DFT results

According to DFT (r2SCAN), BaTa2O6 (Pbam) has an electron Frohlich coupling of 4.11, an electron polaron binding of 306 meV, a hole Frohlich coupling of 4.27, a hole polaron binding of 319 meV and a mean longitudinal polar phonon of 72 meV.
According to DFT (r2SCAN), catamarcaite (Cu₆GeWS₈) has a rms displacement at 298 K (S, c) of 0.092 Å and a rms displacement at 298 K (S, perpendicular to c) of 0.095 Å.
According to DFT (r2SCAN), KClO₄ (potassium chlorate(VII)) (Pnma, orthorhombic) has a rms displacement along one axis at 0 K (K) of 0.068 Å, a rms displacement along one axis at 0 K (Cl) of 0.052 Å and a rms displacement along one axis at 0 K (O) of 0.079 Å.
According to r2SCAN+rVV10, ordered Ba₀.₇₅Ca₀.₂₅Se (Cmmm, orthorhombic) (T/K = 300) has a frequency below which heat is carried in 100 nm grains (50%) of 53 cm-1 and a frequency below which heat is carried in 100 nm grains (90%) of 99 cm-1.